Computed values

We ran scalar-relativistic Hartree-Fock on an isolated pair of neutral Sr and La atoms (lowest electronic state found, relative to the separate atoms) (remark: not checked against measurements) and found that its pair potential V(r) at r = 2.4 Å is 3.057 eV, its pair potential V(r) at r = 2.6 Å is 1.746 eV, its pair potential V(r) at r = 2.8 Å is 1.010 eV and its pair potential V(r) at r = 3 Å is 0.549 eV.
When an isolated system of one neutral scandium atom and one neutral iodine atom (lowest-lying state found, measured from the free-atom dissociation limit) is calculated with scalar-relativistic LDA (remark: not checked against measurements), the pair potential V(r) at r = 1.2 Å is 81.34 eV, the pair potential V(r) at r = 1.3 Å is 55.01 eV, the pair potential V(r) at r = 1.4 Å is 37.60 eV, the pair potential V(r) at r = 1.5 Å is 25.10 eV, the pair potential V(r) at r = 1.6 Å is 15.75 eV and the pair potential V(r) at r = 1.8 Å is 4.647 eV.
We ran scalar-relativistic LDA on an isolated system of one neutral niobium atom and one neutral cesium atom (lowest-lying state found, measured from the free-atom dissociation limit) (remark: not checked against measurements) and found that its pair potential V(r) at r = 0.35 Å is 8563.1 eV, its pair potential V(r) at r = 0.4 Å is 5887.4 eV, its pair potential V(r) at r = 0.45 Å is 4235.1 eV, its pair potential V(r) at r = 0.5 Å is 3149.5 eV, its pair potential V(r) at r = 0.6 Å is 1807.2 eV and its pair potential V(r) at r = 0.7 Å is 1049.9 eV.
When an isolated pair of neutral Ne and Zn atoms (lowest electronic state found, relative to the separate atoms) is calculated with scalar-relativistic MP2 (remark: not checked against measurements), the pair potential V(r) at r = 1 Å is 47.97 eV, the pair potential V(r) at r = 1.1 Å is 29.34 eV, the pair potential V(r) at r = 1.2 Å is 18.25 eV, the pair potential V(r) at r = 1.3 Å is 11.63 eV, the pair potential V(r) at r = 1.4 Å is 7.618 eV and the pair potential V(r) at r = 1.5 Å is 5.146 eV.
When an isolated pair of neutral Ba and Re atoms (lowest electronic state found, relative to the separate atoms) is calculated with scalar-relativistic ωB97M-V (remark: not checked against measurements), the pair potential V(r) at r = 0.4 Å is 8780.8 eV, the pair potential V(r) at r = 0.45 Å is 6090.7 eV, the pair potential V(r) at r = 0.5 Å is 4378.0 eV, the pair potential V(r) at r = 0.6 Å is 2417.4 eV, the pair potential V(r) at r = 0.7 Å is 1390.8 eV and the pair potential V(r) at r = 0.8 Å is 826.7 eV.
We ran scalar-relativistic Hartree-Fock on an isolated system of one neutral lithium atom and one neutral boron atom (lowest-lying state found, measured from the free-atom dissociation limit) (remark: not checked against measurements) and found that its pair potential V(r) at r = 1.2 Å is 4.236 eV, its pair potential V(r) at r = 1.3 Å is 2.782 eV, its pair potential V(r) at r = 1.4 Å is 1.717 eV, its pair potential V(r) at r = 1.5 Å is 0.961 eV, its pair potential V(r) at r = 1.6 Å is 0.443 eV and its pair potential V(r) at r = 1.8 Å is -0.354 eV.
We ran scalar-relativistic MP2 on an isolated system of one neutral oxygen atom and one neutral iridium atom (lowest-lying state found, measured from the free-atom dissociation limit) (remark: not checked against measurements; lacks spin-orbit coupling, which matters here) and found that its pair potential V(r) at r = 0.8 Å is 150.3 eV, its pair potential V(r) at r = 0.9 Å is 84.00 eV, its pair potential V(r) at r = 1 Å is 46.11 eV, its pair potential V(r) at r = 1.1 Å is 23.57 eV, its pair potential V(r) at r = 1.2 Å is 9.996 eV and its pair potential V(r) at r = 1.3 Å is 2.013 eV.
We ran scalar-relativistic Hartree-Fock on an isolated system of one neutral chromium atom and one neutral rubidium atom (lowest-lying state found, measured from the free-atom dissociation limit) (remark: not checked against measurements) and found that its pair potential V(r) at r = 0.6 Å is 860.6 eV, its pair potential V(r) at r = 0.7 Å is 519.4 eV, its pair potential V(r) at r = 0.8 Å is 319.4 eV, its pair potential V(r) at r = 0.9 Å is 200.6 eV, its pair potential V(r) at r = 1 Å is 130.7 eV and its pair potential V(r) at r = 1.1 Å is 87.10 eV.
When an isolated system of one neutral phosphorus atom and one neutral barium atom (lowest-lying state found, measured from the free-atom dissociation limit) is calculated with scalar-relativistic PBE0 (remark: not checked against measurements), the pair potential V(r) at r = 0.25 Å is 8700.3 eV, the pair potential V(r) at r = 0.3 Å is 5785.9 eV, the pair potential V(r) at r = 0.35 Å is 3917.5 eV, the pair potential V(r) at r = 0.4 Å is 2740.9 eV, the pair potential V(r) at r = 0.45 Å is 1988.8 eV and the pair potential V(r) at r = 0.5 Å is 1490.0 eV.
When an isolated system of one neutral argon atom and one neutral manganese atom (lowest-lying state found, measured from the free-atom dissociation limit) is calculated with scalar-relativistic CCSD(T) (remark: not checked against measurements), the pair potential V(r) at r = 2 Å is 2.382 eV, the pair potential V(r) at r = 2.2 Å is 1.403 eV, the pair potential V(r) at r = 2.4 Å is 0.874 eV, the pair potential V(r) at r = 2.6 Å is 0.557 eV, the pair potential V(r) at r = 2.8 Å is 0.354 eV and the pair potential V(r) at r = 3 Å is 0.220 eV.
When an isolated system of one neutral indium atom and one neutral thallium atom (lowest-lying state found, measured from the free-atom dissociation limit) is calculated with scalar-relativistic ωB97M-V (remark: not checked against measurements), the pair potential V(r) at r = 0.9 Å is 528.7 eV, the pair potential V(r) at r = 1 Å is 338.0 eV and the pair potential V(r) at r = 1.1 Å is 221.1 eV.
When an isolated pair of neutral K and Ti atoms (lowest electronic state found, relative to the separate atoms) is calculated with scalar-relativistic ωB97M-V (remark: not checked against measurements), the pair potential V(r) at r = 0.2 Å is 8079.8 eV, the pair potential V(r) at r = 0.25 Å is 5157.4 eV, the pair potential V(r) at r = 0.3 Å is 3393.1 eV, the pair potential V(r) at r = 0.35 Å is 2324.0 eV, the pair potential V(r) at r = 0.4 Å is 1641.7 eV and the pair potential V(r) at r = 0.45 Å is 1190.4 eV.
When an isolated system of one neutral aluminum atom and one neutral cobalt atom (lowest-lying state found, measured from the free-atom dissociation limit) is calculated with scalar-relativistic PBE0 (remark: not checked against measurements), the pair potential V(r) at r = 0.15 Å is 11778.3 eV, the pair potential V(r) at r = 0.2 Å is 6739.2 eV, the pair potential V(r) at r = 0.25 Å is 4303.6 eV, the pair potential V(r) at r = 0.3 Å is 2824.6 eV, the pair potential V(r) at r = 0.35 Å is 1900.6 eV and the pair potential V(r) at r = 0.4 Å is 1323.2 eV.
We ran scalar-relativistic r²SCAN on an isolated system of one neutral magnesium atom and one neutral hafnium atom (lowest-lying state found, measured from the free-atom dissociation limit) (remark: not checked against measurements) and found that its pair potential V(r) at r = 0.25 Å is 8232.0 eV, its pair potential V(r) at r = 0.3 Å is 5236.5 eV, its pair potential V(r) at r = 0.35 Å is 3473.3 eV, its pair potential V(r) at r = 0.4 Å is 2404.0 eV, its pair potential V(r) at r = 0.45 Å is 1716.8 eV and its pair potential V(r) at r = 0.5 Å is 1248.0 eV.
When an isolated system of one neutral krypton atom and one neutral bismuth atom (lowest-lying state found, measured from the free-atom dissociation limit) is calculated with scalar-relativistic LDA (remark: not checked against measurements; lacks spin-orbit coupling, which matters here), the pair potential V(r) at r = 1.1 Å is 181.8 eV, the pair potential V(r) at r = 1.2 Å is 122.5 eV, the pair potential V(r) at r = 1.3 Å is 83.98 eV, the pair potential V(r) at r = 1.4 Å is 58.08 eV, the pair potential V(r) at r = 1.5 Å is 40.33 eV and the pair potential V(r) at r = 1.6 Å is 28.05 eV.
We ran scalar-relativistic LDA on an isolated pair of neutral Te and Cs atoms (lowest electronic state found, relative to the separate atoms) (remark: not checked against measurements) and found that its pair potential V(r) at r = 0.8 Å is 793.4 eV, its pair potential V(r) at r = 0.9 Å is 510.3 eV, its pair potential V(r) at r = 1 Å is 332.6 eV, its pair potential V(r) at r = 1.1 Å is 223.4 eV, its pair potential V(r) at r = 1.2 Å is 153.8 eV and its pair potential V(r) at r = 1.3 Å is 107.7 eV.
When an isolated system of one neutral yttrium atom and one neutral iodine atom (lowest-lying state found, measured from the free-atom dissociation limit) is calculated with scalar-relativistic PBE0 (remark: not checked against measurements), the pair potential V(r) at r = 0.35 Å is 8154.6 eV, the pair potential V(r) at r = 0.4 Å is 5592.6 eV, the pair potential V(r) at r = 0.45 Å is 3995.5 eV, the pair potential V(r) at r = 0.5 Å is 2965.5 eV, the pair potential V(r) at r = 0.6 Å is 1723.7 eV and the pair potential V(r) at r = 0.7 Å is 1020.6 eV.
When an isolated system of one neutral aluminum atom and one neutral yttrium atom (lowest-lying state found, measured from the free-atom dissociation limit) is calculated with scalar-relativistic PBE0 (remark: not checked against measurements), the pair potential V(r) at r = 1.8 Å is 4.527 eV, the pair potential V(r) at r = 2 Å is 1.757 eV, the pair potential V(r) at r = 2.2 Å is 0.067 eV and the pair potential V(r) at r = 2.4 Å is -0.909 eV.
When an isolated pair of neutral Sr and Cs atoms (lowest electronic state found, relative to the separate atoms) is calculated with scalar-relativistic Hartree-Fock (remark: not checked against measurements), the pair potential V(r) at r = 1.4 Å is 76.95 eV, the pair potential V(r) at r = 1.5 Å is 56.98 eV, the pair potential V(r) at r = 1.6 Å is 42.43 eV, the pair potential V(r) at r = 1.8 Å is 24.08 eV, the pair potential V(r) at r = 2 Å is 14.11 eV and the pair potential V(r) at r = 2.2 Å is 8.642 eV.
When an isolated system of one neutral fluorine atom and one neutral rhodium atom (lowest-lying state found, measured from the free-atom dissociation limit) is calculated with scalar-relativistic PBE0 (remark: not checked against measurements), the pair potential V(r) at r = 0.2 Å is 7651.4 eV, the pair potential V(r) at r = 0.25 Å is 4741.2 eV, the pair potential V(r) at r = 0.3 Å is 3083.6 eV, the pair potential V(r) at r = 0.35 Å is 2104.1 eV, the pair potential V(r) at r = 0.4 Å is 1497.1 eV and the pair potential V(r) at r = 0.45 Å is 1094.7 eV.
When an isolated pair of neutral Mg and I atoms (lowest electronic state found, relative to the separate atoms) is calculated with scalar-relativistic PBE0 (remark: not checked against measurements), the pair potential V(r) at r = 0.2 Å is 11139.8 eV, the pair potential V(r) at r = 0.25 Å is 6874.3 eV, the pair potential V(r) at r = 0.3 Å is 4579.4 eV, the pair potential V(r) at r = 0.35 Å is 3191.0 eV, the pair potential V(r) at r = 0.4 Å is 2259.4 eV and the pair potential V(r) at r = 0.45 Å is 1634.6 eV.
We ran scalar-relativistic LDA on an isolated pair of neutral Be and Sc atoms (lowest electronic state found, relative to the separate atoms) (remark: not checked against measurements) and found that its pair potential V(r) at r = 1.3 Å is 5.856 eV, its pair potential V(r) at r = 1.4 Å is 4.095 eV, its pair potential V(r) at r = 1.5 Å is 2.838 eV, its pair potential V(r) at r = 1.6 Å is 1.873 eV, its pair potential V(r) at r = 1.8 Å is 0.424 eV and its pair potential V(r) at r = 2 Å is -0.542 eV.
When an isolated system of one neutral manganese atom and one neutral silver atom (lowest-lying state found, measured from the free-atom dissociation limit) is calculated with scalar-relativistic PBE0 (remark: not checked against measurements), the pair potential V(r) at r = 2 Å is 0.809 eV, the pair potential V(r) at r = 2.2 Å is -0.429 eV and the pair potential V(r) at r = 2.4 Å is -0.907 eV.
When an isolated system of one neutral silicon atom and one neutral iridium atom (lowest-lying state found, measured from the free-atom dissociation limit) is calculated with scalar-relativistic LDA (remark: not checked against measurements; lacks spin-orbit coupling, which matters here), the pair potential V(r) at r = 0.9 Å is 185.0 eV, the pair potential V(r) at r = 1 Å is 113.5 eV, the pair potential V(r) at r = 1.1 Å is 68.23 eV, the pair potential V(r) at r = 1.2 Å is 40.23 eV, the pair potential V(r) at r = 1.3 Å is 22.64 eV and the pair potential V(r) at r = 1.4 Å is 11.38 eV.